First-principles data

gaseous Cu(nacnac)(PF3) (name: (N,N'-dimethyl-2,4-pentanediiminato)(trifluorophosphine)copper) was studied in ωB97X-D3(BJ), where its Hirshfeld charge on the Cu atom equals 0.34 e, its Hirshfeld charge on the N,N'-dimethyl-2,4-pentanediiminato ligand equals -0.32 e and its Hirshfeld charge on the trifluorophosphine ligand equals -0.02 e.